DFT results

crystal; symmetry; method; ΔEf [eV/atom]; experimental value
Cs4MoRe2O12; I-42d; DFT (r2SCAN); -2.11; -
TlTh2Te6; Immm; r2SCAN+rVV10; -1.09; -
LiPtZnSb; F-43m; DFT (r2SCAN); -0.29; -
LiHg(BF4)F2; P1; DFT (r2SCAN); -2.60; -
Nd4Ti4O9Se5; Amm2; DFT (r2SCAN); -2.91; -
NaAlSi2; I-42d; DFT (r2SCAN); -0.01; -
MnCu2P2; P-3m1; DFT (r2SCAN); -0.23; -
Ca3Ni2Se2; R-3m; DFT (r2SCAN); -1.27; -
anticotunnite Li2S; -; r2SCAN+D4; -1.46; Li2S (Fm-3m): formation enthalpy = -441 kJ/mol, or -1.52 eV/atom (298 K)
Ca3Cu2O4Cl2; I4/mmm; DFT (r2SCAN); -2.23; -
K2Cu5Te5; Cmcm; DFT (r2SCAN); -0.44; -
LiMoSbO6; Pbcn; DFT (r2SCAN); -1.88; -
Cu4HfS4; I-42m; r2SCAN+rVV10; -0.69; -
SrPuCl4; C2/c; r2SCAN+rVV10; -2.64; -
CuS; P42/mmc; r2SCAN+rVV10; -0.20; CuS (P63/mmc): formation enthalpy = -53.1 kJ/mol (298 K)
Na2CuSbS4; I-42m; DFT (r2SCAN); -0.63; -
Ni3CdZn2; R3m; DFT (r2SCAN); -0.03; -
Na3BeF5; P4/ncc; DFT (r2SCAN); -3.18; -
CaMn2P2; P-3m1; r2SCAN+rVV10; -0.98; -
ordered TaPtGa0.5Al0.5; P-4m2; hybrid DFT (HSE06); -0.79; -
Na4SnGe2S6; C2; DFT (r2SCAN); -0.95; -
PdSeS; P212121; vdW-DF3-opt2; -0.28; -
C15 HfZn2; Fd-3m; DFT (r2SCAN); -0.29; -
Ra2CuScO4; P4/mmm; hybrid DFT (HSE06); -2.55; -